gaseous Ti(SH)⁻ (triplet, anion of: (sulfanyl)titanium) was studied in ωB97X-D3(BJ), where its energy of zero-point vibrations equals 0.210 eV.
An O atom (in CH3O2S; bonded to S, and to W of the surface; one of 2 alike) of reacted MeSO3H (split into CH3O2S (on W) and OH (on W)) on uncovered (110) face of tungsten (adsorbate coverage of 0.88 per nm²) was studied in r2SCAN+rVV10 (remark: other products may be lower), where its interatomic distance between bonded O and S atoms equals 1.54 angstrom, its r(O_ads–W_surf) equals 2.15 angstrom and its height h above the top non-H atom of the adsorbate-free slab equals 2.2 angstrom.
Within hybrid DFT (HSE06), C substituting for O complexed with a missing O atom in corundum (aluminum oxide) (charge +1, spin 1/2, about C1 symmetry, nucleus: Al with 5 O at 1.84 to 2.06 Å and 1 C at 2.08 Å, 2.08 Å from the atom with the most spin) is found to have a quadrupole coupling constant CQ(²⁷Al) of -6.18 MHz, a quadrupole asymmetry parameter of 0.50, a site spin magnetisation (Voronoi-cell integration) of 0.044 electrons, a s contribution to the site's PAW-sphere spin magnetisation of 0.009 electrons, a p-orbital spin population in the atom's PAW sphere of 0.015 electrons and a d-projected spin magnetization within the atom's PAW sphere of 0.008 electrons.
gaseous SnF(NH2)⁻ (doublet, anion of: amidofluorotin) was studied in ωB97X-D3(BJ), where its energy of zero-point vibrations equals 0.691 eV, its lowest vibrational frequency in the harmonic approximation equals 136 cm-1 and its highest harmonic frequency ω_max equals 3579 cm-1.
An In atom (bonded to 6 O; 2.91 Å from the defect) at interstitial H (charge -1; as a hydroxyl; nearest metals Zn at 2.5 Å, In at 2.6 Å, In at 2.8 Å, In at 2.9 Å and In at 2.9 Å) in amorphous indium zinc oxide with an atomic In:Zn ratio of 5:1 was studied in DFT (r2SCAN) (remark: such values missed their lab check, which had only other elements; a learned potential made the glass; it may ionize in a larger cell; metals trap two of the electrons, and in HSE06 such forms are almost never as stable as charge +1; includes a lasting rearrangement of the glass), where its QCC C_Q for In-115 equals -169 MHz and its η (EFG) equals 0.36.
Within RPBE, Mn solute at the Σ5(310)[001] STGB in fcc Rh (solute concentration at the boundary of 1 atom/0.91 nm²) (remark: the same calculation in r2SCAN missed its lab check) is found to have a minimum segregation energy over all sites, relative to a substitutional site in bulk Rh (negative if bound) of -0.05 eV.
P substituting for Hf in ordered Hf0.5Zr0.5O2 in P21, no. 4 (chemically ordered alloy) was studied in DD-RSH-CAM (remark: this method missed its lab check), where its charge-state transition level (+/−) referenced to the VBM equals 4.10 eV and its charge-state transition level (+/−) under the CBM equals 2.64 eV.
Within r2SCAN+rVV10//rev-vdW-DF2, Al(N(CH3)2)2 adsorbed on Al-terminated γ-TiAl(110) (remark: the same calculation in rev-vdW-DF2 missed its lab check; the slab's lower magnetic state isn't used) is found to have a ΔE_form (ref. Al(s), CH4(g), NH3(g), H2(g)) of 1.35 eV.
The reaction O-Ru(EtCp)* + H2O → O-Ru(OH)* + EtCpH (co-reactant's ligand exchange; following O-H* + Ru(EtCp)(dmpd) → O-Ru(EtCp)* + Hdmpd; the grafted Ru is bonded to one O and one OH of the surface; dmpd = 2,4-dimethylpentadienyl) on hydroxylated (101) surface of α-cristobalite SiO2, 4.9 OH nm⁻², all single silanols (1.63 nm² surface cell) was studied in RPBE//r2SCAN+rVV10 (remark: r2SCAN+rVV10 missed its lab check on barriers; a lower path may exist; a spin crossing wasn't calculated), where its activation energy from the adsorbed state equals 1.16 eV, its energy of the transition state above the separated reactants equals 0.70 eV, its reverse activation energy from an intermediate equals 0.43 eV and its overall barrier height, largest energy difference between any state and a later, higher one, counting desorption equals 2.90 eV.
an Pd(111) substrate with a pseudomorphic Co coating (coverage of 1 monolayer) was studied in r2SCAN+rVV10 (remark: the program warned about an electronic state; the slab's magnetism may be an artefact), where its electronic work function (EWF) equals 4.70 eV, its shortest interfacial bond length to substrate Pd equals 2.54 angstrom, its mean Bader charge per first-layer atom equals 0.20 e, its top-layer spin magnetic moment per atom (Hirshfeld, absolute value) equals 2.16 μB and its top-layer d-band centroid relative to the Fermi energy equals -1.66 eV.
*MoOCl2 → *MoOCl + *Cl over Mo(321) was studied in optB88-vdW//rev-vdW-DF2 (remark: this method puts whole depositions too far uphill), where its reaction energy for separately adsorbed reactants and products equals -0.70 eV.
an O vacancy in a stack of amorphous HfO2 and amorphous SiO2 between TiN(001) electrodes with 1.7 more O per nm² (6.5 Å from the electrode's outer plane at interface 2 (with the amorphous SiO2), in the amorphous SiO2, at a site bonded to 2 Si, 8.6×10¹³ per cm²) was studied in DFT (r2SCAN) (remark: one site in one model), where its defect charge q for the Fermi level at that of the electrode equals 0.00 e, its Bader electrons gained by the electrode from the defect equals -0.01 and its shortest Si–Si interatomic distance across the vacancy equals 2.41 angstrom.
a shorted capacitor of polar (Pca21) Hf0.5Zr0.5O2 (001) between Mo(110) electrodes (8 cation planes thick, ordered alloy, bcc Mo strained to fit the film, abrupt single-domain model, polarization counted from cubic fluorite, with 1/2 O added for each outermost cation at its top interface, polarized toward the top interface, at the interface that the polarization points away from) was studied in r2SCAN+rVV10 (remark: not checked against measurements), where its interfacial Zr–Mo contact density (Zr in the film, Mo in the electrode) equals 13.9 per nm², its shortest distance from a film zirconium atom to an electrode molybdenum atom equals 2.95 angstrom and its ⟨d⟩ of Zr(film)–Mo(electrode) contacts equals 3.41 angstrom.
A C atom (bonded to 3 H and Pt, and to Ru of the surface) of intact adsorbed Pt(MeCp)Me3 on pristine RuAl(110) (adsorbate coverage of 1.00 per nm²) was studied in RPBE ΔSCF on r2SCAN+rVV10 geometries (remark: not checked against measurements; partly dissociated, with a bond stretched by over 18%; at best metastable, as a reacted form is lower), where its C 1s XPS chemical shift vs. C bonded to 3 H and Pt in gas-phase (MeCp)PtMe3 (adsorbate-free surface work function added) equals -0.85 eV.
An In atom (neighbours O at 2.11, 2.15, 2.33 and 2.34 Å; nearest metal Ga at 2.95 Å; 1.94 Å from the defect) with the most spin in its sphere at an O vacancy (charge +1; the missing O was bonded to 1 In, 1 Ga and 2 Zn; nearest metals In at 1.9 Å, Zn at 2.3 Å, Zn at 2.4 Å, Ga at 2.7 Å and Zn at 3.6 Å) in underdense amorphous InGaZnO4 of density 5.24 g/cm³ was studied in LAK on r2SCAN geometries (remark: a learned potential made the glass; this form is never the stable one in HSE06), where its atomic s spin population ρs in the PAW sphere equals 0.189 electrons, its p-orbital spin population in the atom's PAW sphere equals 0.085 electrons and its local d spin magnetization in the PAW sphere equals -0.006 electrons.
Within LDA on r2SCAN+rVV10 geometries, the Pt(001)/P4mm-BaTiO3(001)/Pt(001) junction in short circuit (thickness 17 cation planes, terminated by BaO, in-plane biaxial strain -1%, face-centered cubic platinum strained to match the ferroelectric, abrupt junctions, single-domain state) (remark: the same calculation in HSE06 missed its lab check) is found to have an n-type Schottky barrier with polarisation pointing away from the interface of 0.32 eV, an n-type SBH (polarization into the interface) of 0.69 eV, a Φp (P pointing away from the interface) of 1.49 eV and a hole Schottky barrier height with polarization pointing toward the interface of 1.11 eV.